Calculated properties

| Compound | Symmetry | Case | Theory | Remark | Calculated band gap [eV] | lab value |
|---|---|---|---|---|---|---|
| Zn$_{4}$InGaO$_{7}$ (zinc indium gallium oxide) | P6$_{3}$/mmc | - | HSE06 | - | 2.63 | Zn4InGaO7 (amorphous): optical gap = 2.85 eV (298 K, nominal target composition, film Zn content differs, Tauc plot) |
| LiTiV$_{2}$O$_{6}$ (lithium titanium vanadium oxide) | Cm | (100) plane strained biaxially by -0.8% | GGA-PBEsol | - | 0.00 | - |
| Sn2Ge3Si3 | Cm | +1% uniaxial strain along [100] | GGA-PBEsol | doubtful: the gap is so narrow that the bands may be crossed or inverted | 0.08 | - |
| BC2N | Pmm2 | -0.75% biaxial strain in the (100) plane | GW (G₀W₀@PBE) | - | 3.03 | unstrained BC2N (phase not stated): band gap = 2.0 eV |
| VO$_{2}$ (vanadium oxide) | I4/mmm | ferromagnetic (001) planes stacked antiferromagnetically | GGA-PBE | - | 0.00 | VO2 (monoclinic): band gap = 0.7 eV (semiconducting phase below 68 C) |
| SnMgO$_{2}$ (tin magnesium oxide) | P4/nmm | - | GGA-PBEsol | - | 1.47 | - |
| As$_{2}$LuPZn$_{3}$ | P-6m2 | uniaxially strained by +0.5% along [0001] | r2SCAN+D4 | - | 1.21 | - |
| Bi$_{3}$GeInTe$_{7}$ | P3m1 | - | HSE06@PBE | - | 0.47 | - |
| ordered Si$_{0.5}$Ge$_{0.5}$ | Pmma | 6 GPa | GGA-PBEsol | - | 0.16 | Si0.5Ge0.5 (alloy, amorphous): optical gap = 1.45 eV (film, hydrogenated a-Si,Ge:H, about 50 at.% Ge, glow discharge, Tauc plot) |
| Al$_{3}$AsP$_{2}$ | P3m1 | - | HSE06@PBE | - | 2.07 | - |
| As2Se3 | - | sheet | HSE06@PBE | - | 2.11 | - |
| Na$_{2}$CoGaO$_{4}$ (sodium cobalt gallium oxide) | C2/m | uniaxially strained by +2.4% along [010] | HSE03 | - | 3.97 | - |
| MgGeO2 | P4mm | on the lattice of MgSnO2 | vdW-DF-cx | - | 1.59 | - |
| S$_{2}$SeZn$_{3}$ | P3m1 | (11-20) plane strained biaxially by +1.2% | GGA-PBE | - | 1.27 | - |
| PdNi$_{3}$Ge$_{4}$ (palladium nickel germanide) | Pm | uniaxially strained by -2% along [100] | GGA-PBEsol | - | 0.00 | - |
| PbTiO$_{3}$ (lead titanium oxide) | Amm2 | +1.5% biaxial (001) strain at constant perpendicular cell length | GGA-PBE | - | 2.29 | - |